We ran PBEsol on pyrochlore Os2Cd2O7 ([111] axis strained uniaxially by -3%) and found that its volume is 12 A^3/atom.
When orthorhombic Ti2WHfO8 (Cmmm) ([100] axis strained uniaxially by -3%) is calculated with r2SCAN, the DOS within ~0.4 eV of E_F is 0.307 states/eV per atom, the spin polarization near the Fermi level is 73.05 %, the maximum site-projected spin moment is 0.558 μB, the energy relative to the unstrained structure is 15.70 meV/atom and the uniaxial normal stress (compression negative) is -15.29 GPa.
We ran PBE on monoclinic BiSbTe3 (Cc) (under 0.5 GPa) and found that its volume is 35 A^3/atom.
When orthorhombic TaAlO4 (Cmmm) is calculated with GW (G0W0 from PBEsol), the calculated minimum direct band gap is 3.557 eV.